Calculated properties

[G0W0@ωB97X-D3(BJ)//ωB97X-D3(BJ)] gaseous Sc(NHMe)3, name: tris(methylamido)scandium (remark: not checked against measurements): binding energy of occupied level 13, counted from the highest, with levels of like energy grouped = 26.0 eV, binding energy of occupied level 14, counted from the highest, with levels of like energy grouped = 37.5 eV
[rev-vdW-DF2] reaction MoH2Cp2* → MoH2(Cp)* + (Cp)* on Si-terminated tetragonal MoSi2(112) precovered with 19.4 Mo per nm², lateral cell area: 1.65 nm² (remark: the surface itself rearranges; DFT didn't follow the whole path): breaking Mo-C bond distance at the TS = 2.90 Å, abs(ν_imag) at the TS, rigid slab = 97 cm-1, net atomic Bader charges summed over the adsorbate in the transition state = -1.96 e, ΔZPE‡ (forward) = -0.05 eV
[G0W0@ωB97X-D3(BJ)//ωB97X-D3(BJ)] gaseous TiCl4(py), name: tetrachloro(pyridine)titanium (remark: not checked against measurements): binding energy of occupied level 13, counted from the highest, with levels of like energy grouped = 13.9 eV, binding energy of occupied level 14, counted from the highest, with levels of like energy grouped = 14.8 eV, binding energy of occupied level 15, counted from the highest, with levels of like energy grouped = 15.4 eV, binding energy of occupied level 16, counted from the highest, with levels of like energy grouped = 15.8 eV, binding energy of occupied level 17, counted from the highest, with levels of like energy grouped = 17.0 eV, binding energy of occupied level 18, counted from the highest, with levels of like energy grouped = 17.1 eV
[DFT (r2SCAN)] amorphous In-Ga mixed oxide with a molar In-to-Ga ratio of 2:1, O atom (bonded to 3 In and 1 Ga; 3.72 Å from the defect) at interstitial H (charge +1; as a hydroxyl; nearest metals In at 2.5 Å, In at 2.7 Å, Ga at 2.7 Å, In at 2.7 Å and In at 2.9 Å) (remark: not checked against measurements; a learned potential made the glass; without the cell's charged background, about 0.2 eV higher per unit of positive charge; with the core hole its sign may differ): initial-state O 1s binding energy relative to the average for oxygen in the defect-free film = 0.42 eV, initial-state O 1s core-level shift (CLS) from the same atom's binding energy in the pristine structure = 0.10 eV
[PBEsol ΔSCF on r²SCAN+rVV10 geometries] hydroxylated α-Al2O3(1-102) (4.1 terminal OH/nm², 4.1 bridging OH/nm²), O atom (in C5H7O2; bonded to C, and to Al of the surface; accepting an H bond from O; O-C 1.28 Å, O-surface Al 1.86 Å) of reacted acetylacetone (enol) (split into C5H7O2 (on Al) and H (on O)), areal coverage of 0.82 per square nanometer (remark: other products may be lower): binding energy E_b of the oxygen 1s level with respect to the vacuum level of the surface without adsorbates (calibrated to one measured line) = 536.94 eV, O 1s CLS relative to the substrate component = 1.07 eV
[r²SCAN+rVV10] hydroxylated m-HfO2(-111) surface (OH coverage: 2.3 nm⁻² terminal, 2.3 nm⁻² bridging), band of the Hf-O stretch of O bonded to three Hf and Mo (mixed with the Hf-O stretch of O bonded to Hf and Mo; Mo-O stretch of O bonded to three Hf and Mo; one mode per cell) at the reacting site before the step O-H* + O-MoO2Cl* → (O)2MoO2* + HCl (earlier: MoO2Cl2 binds at O-H and loses Cl as HCl), A_cell = 1.3 nm² (remark: not checked against measurements; other bonds also changed, which the equation doesn't show; less sure, as it couples to atoms that were held): out-of-plane IR intensity per cell = 0.7 km/mol
[DD-PBE0 on HSE06 geometries] AlN, C-C pair (CN–CN), charge -1, spin 1/2, about Cs symmetry, nucleus: C with 4 Al at 1.91 to 1.96 Å, part of the defect, 2.99 Å from the atom with the most spin: isotropic HFCC for ¹³C = 43.6 MHz, dipolar ¹³C hyperfine coupling constant T (A∥ = a_iso + 2T) = 34.1 MHz, integrated spin magnetization in the atom's Voronoi volume = 0.360 electrons
[r²SCAN+rVV10//rev-vdW-DF2] elementary step IrF6* → IrF5* + F* over Al/Ir-terminated IrAl(110) with 3.9 Al adatoms per nm², lateral cell area: 1.02 nm² (remark: the same calculation in rev-vdW-DF2 missed its lab check on clean surfaces' barriers; only an estimate, as no saddle converged; the clean surface's value is doubtful): TS energy shift, covered minus clean surface, gas-referenced = -3.87 eV
[harmonic transition-state theory on RPBE//rev-vdW-DF2] elementary step AlI3* → AlI2* + I* on the Al/Ni-terminated NiAl(110) surface precovered by 3.0 Me-amd nm⁻², 1.64 nm² cell, Me-amd: N,N'-dimethylacetamidinate (remark: a pose with a barely broken bond is lower; an adsorbed state may be short-lived; it may split as it lands; no saddle, as the path falls straight to the products; may be too fast, as any rise to the separated fragments isn't counted; the reactant is unbound in this method, so this means little): 200 °C forward rate constant, log10(k/s⁻¹) = -20.5, 300 °C forward rate constant, log10(k/s⁻¹) = -14.9, 400 °C forward rate constant, log10(k/s⁻¹) = -11.0
[hybrid DFT (HSE06)] ordered Hf0.5Zr0.5O2 (No. 7), Ag dopant on a Hf site (AgHf), polar orthorhombic phase, Hf and Zr in alternate (001) planes, charge 0, spin 1/2, about C1 symmetry, nucleus: Zr with 7 O at 2.09 to 2.26 Å, 2.09 Å from the atom with the most spin (remark: hardly checked against measurements for such a metal; the isotropic part is numerically unsure by about 3 MHz; the isotropic part lacks core polarization): smallest-magnitude principal value of the ⁹¹Zr hyperfine tensor = 7.25 MHz, intermediate-magnitude principal value of the ⁹¹Zr hyperfine tensor = 9.17 MHz, zirconium-91 principal hyperfine coupling (largest in magnitude) = 10.2 MHz
[HSE06 on r²SCAN geometries] amorphous In-Ga-Zn oxide (In:Ga:Zn = 1:3:6), O atom (bonded to 2 In and 2 Zn; 3.47 Å from the defect) at interstitial H (charge -1; as a hydroxyl; nearest metals Zn at 2.5 Å, Ga at 2.5 Å, Zn at 2.5 Å, Ga at 2.7 Å and Zn at 3.0 Å) (remark: such values missed their lab check; a learned potential made the glass; metals trap two of the electrons, and in HSE06 such forms are almost never as stable as charge +1; includes a lasting rearrangement of the glass): ¹⁷O NMR quadrupolar coupling parameter C_Q = -2.86 MHz
[DFT (r2SCAN)] HfN (No. 225), He at an interstitial site (He_i), p(He) = 1 bar, compound formation neglected (remark: not checked against measurements): common logarithm of the equilibrium He-to-host atom ratio in solid solution at 100 °C = -66.3, common logarithm of the equilibrium He-to-host atom ratio in solid solution at 400 °C = -39.7, common logarithm of the equilibrium He-to-host atom ratio in solid solution at 800 °C = -27.4